First-principles data

Task: estimate the r2SCAN result for PtCo₂ [No. 63].
Answer: calculated density 13.84 g/cc, average distance from each atom to its closest neighbor 2.512 angstrom, unit cell dimension a 3.671 angstrom, lattice parameter b 10.85 angstrom, c 3.771 angstrom and average distance from the Co site to its 12 nearest neighbors 2.599 angstrom